First-principles data

PET-OMat-S+D3(BJ) (machine-learned potential) gives Li2TeIBr5 (#8) ([100] axis strained uniaxially by -2%) an E_strained − E_unstrained of 1.261 meV per atom and a uniaxial stress σ (positive in tension) of -0.703 GPa.
vdW-DF-C09 predicts that LaYP2 (#123) has a calculated band gap of 0.00 eV.
GGA-PBEsol predicts that Sr4Ag (#221) has an enthalpy of formation of -0.07 eV atom⁻¹.
GGA-PBEsol predicts that SnGeO4 (#119) has a calculated band gap of 1.23 eV.
HSE predicts that Rb2AgInBr4 (P2/m) has a calculated minimum direct band gap of 3.585 eV.
PET-MAD-S 1.6 (machine-learned potential) predicts that NbSiAs (P4/nmm) (on the lattice of NbSiSb) has a lowest ω_opt(Γ) (< 0 if imaginary) of 105.3 1/cm.
vdW-DF2 predicts that wurtzite InAs (#186) ([0001] axis strained by +1.6%, remaining dimensions unchanged) has a lowest ω_opt(Γ) (< 0 if imaginary) of 40.17 1/cm.
LDA predicts that LaPdGa2Si (#107) has a DOS near EF (about ±0.2 eV) of 0.315 states/eV per atom.
rVV10 predicts that ZrPtS3Te (#156) ((0001) in-plane biaxial strain of +1%) has a volume per atom of 23.7 Å3/atom.
GGA-PBEsol predicts that Mn6AlGaN2 (Fm-3m) has a calculated band gap of 0.00 eV.
LDA gives Ag2HgGeSSe3 (#8) (remark: doubtful: it includes the strain energy of another functional's geometry) an enthalpy of formation of -0.15 eV atom⁻¹.
LDA gives NiSiP (#216) (remark: doubtful: the cell is unstable against strain in DFT) an elastic stiffness coefficient c11 of 183.4 GPa, an elastic stiffness coefficient c12 of 144.6 GPa and an elastic stiffness coefficient c44 of -32.92 GPa.
PET-MAD-S 1.6 (machine-learned potential) gives Pb3MgSe2Te2 (R3m) a shear modulus (VRH average) of 20.64 GPa, an E_VRH of 53.41 GPa, an elastic stiffness coefficient c11 of 67.69 GPa, an elastic stiffness coefficient c12 of 30.05 GPa, an elastic stiffness coefficient c13 of 32.73 GPa and an elastic stiffness coefficient c33 of 61.98 GPa.
GGA-PBEsol predicts that Gd3YIr6Ga2 (#160) has a density of 14.58 g/cm³, a mean distance to the closest neighbouring atom of 2.691 Å, a cell length a of 5.512 Å, a c-axis length of 24.06 Å, an average distance from Y to its 16 nearest neighbors of 3.151 Å and an average distance from Gd to its 16 nearest neighbors of 3.152 Å.
vdW-DF2 predicts that O1-NiO2 (P-3m1) (+0.8% uniaxial strain along [1-100]) (remark: doubtful: it relaxed to a cell whose proportions differ from the given one's by over 8%) has an E_strained − E_unstrained of 0.497 meV per atom and a uniaxial stress σ (positive in tension) of 2.116 GPa.
GFN1-xTB (tight binding) predicts that InGa4N5 (#160) has a bulk modulus B of 94 GPa.